DFT results

KRb2Au3Sb2 in R-3m by GW (G0W0@PBE) -> calculated band gap 1.50 eV
In3Ga3P4As2 in P3m1, Se_As center (next to 4 In), on 1 of 6 sublattice sites by PBE+D3 (remark: doubtful: it includes the strain energy of another functional's geometry) -> substitutional energy -0.15 eV